Computed values

[r2SCAN] monoclinic Ca2ZnAs2 in Pm: formation energy from the elements = -1.14 eV per atom
[r2SCAN+rVV10] GaAsSe in R-3m: formation energy from the elements = -0.43 eV per atom